Simulation summary

When NiSi2P3 (Imm2) (+3% uniaxial strain along [100]) is calculated with HSE06 hybrid DFT, the V/N is 17 Å³/atom.